Calculated properties

* AlBGaInP4 (Pm, #6): PET-OMAD-S (machine-learned potential) ΔHf -0.2 eV atom⁻¹
* NaS (R3m): DFT-PBEsol frequency of the lowest Γ-point optical mode (negative values denote imaginary frequencies) 126.4 cm-1
* BiCd2ClI2Mg (Pm, #6): EV93 electron effective mass 0.15 m0
* AsRb3Se4 (I-43m, #217): r²SCAN+SOC calculated direct gap Eg,dir 1.738 eV